DFT results

* CrMnB (space group C2/c, monoclinic): r2SCAN meta-GGA orbital-resolved DOS at E$_{F}$ for Cr 3d (eV⁻¹ per Cr atom) 0.43, orbital-resolved DOS at E$_{F}$ for Mn 3d (eV⁻¹ per Mn atom) 0.58, orbital-resolved DOS at E$_{F}$ for B 2p (eV⁻¹ per B atom) 0.057
* Gd$_{3}$Mg$_{3}$HgIn$_{2}$ (space group P$\bar{6}$2m, hexagonal), Gd-155 Mossbauer data: r2SCAN meta-GGA Gd isomer shift relative to the SmPd$_{3}$ source 0.43 mm/s
* Pd$_{6}$SnSbTe (space group I4mm, tetragonal): r2SCAN meta-GGA Te-site V$_{zz}$ -7.71 ×10²¹ V/m², Te-site field-gradient asymmetry parameter 0.00
* GaZrSbO6 (space group P42nm): r2SCAN meta-GGA hull distance 49 meV atom⁻¹, cohesive energy 5.52 eV/atom, ρ 6.08 g/cc, formation enthalpy with spin-orbit coupling -2.392 eV/atom
* Ca$_{3}$Al$_{2}$Ge$_{4}$ (space group C2/m, monoclinic): r2SCAN meta-GGA (remark: metallic, and in good metals electrons carry most of the heat) ratio of bulk to shear moduli (K/G) 1.80, longitudinal elastic wave velocity (v$_{l}$) 4.98 km/s, shear wave velocity 2.81 km/s, average speed of sound 3.13 km/s, T$_{Debye}$ 327 K, glass limit of κ$_{lat}$ 0.72 W/m·K
* SrMn$_{2}$Pt$_{3}$ (space group P6/mmm, hexagonal): r2SCAN meta-GGA Mn 3d electron count per atom (filled states) 5.5, barycentre of the filled part of the Mn 3d band referenced to the Fermi energy -3.15 eV, Pt 5d electron count per atom (filled states) 9.2, barycentre of the filled part of the Pt 5d band referenced to the Fermi energy -3.31 eV
* K$_{2}$MgNp$_{2}$Se$_{6}$ (space group C2/m, monoclinic): r2SCAN+rVV10 effective mass of electrons 25.00 mₑ
* PtH$_{14}$C$_{10}$O$_{4}$ (space group P$\bar{1}$, triclinic): r2SCAN+rVV10 SOC-corrected cohesive energy 4.69 eV/atom
* Mg2GaAl (space group P4/mmm): r2SCAN meta-GGA average atomic basin volume of magnesium from Bader analysis 6.7 Å³, average atomic basin volume of gallium from Bader analysis 31.3 Å³, average atomic basin volume of aluminum from Bader analysis 29.4 Å³
* NiTiWO$_{6}$ (space group P$\bar{3}$1c, trigonal): r2SCAN+U largest magnetic moment from the spin density integrated over an atomic sphere 1.74 Bohr magnetons, avg. spin splitting (VBM − 1 eV to VBM) 0.014 eV, mean spin splitting ⟨ΔE$_{s}$⟩ of the empty bands (lowest 1 eV) 0.011 eV, total energy of the lowest non-AM ordering minus that of the lowest AM ordering 1.1 meV per magnetic atom
* AuZn$_{6}$Ga$_{12}$ (space group R$\bar{3}$, rhombohedral): r2SCAN meta-GGA imaginary part of the interband dielectric function at 0.5 eV 189, imaginary part of the interband dielectric function at 0.75 eV 128, imaginary part of the interband dielectric function at 1 eV 95, imaginary part of the interband dielectric function at 1.25 eV 72, imaginary part of the interband dielectric function at 1.5 eV 54, imaginary part of the interband dielectric function at 2 eV 32
* KBeAs (space group P$\bar{6}$m2, hexagonal): r2SCAN meta-GGA d$_{NN}$(Be–As) 2.24 Å, d$_{NN}$(K–Be) 3.44 Å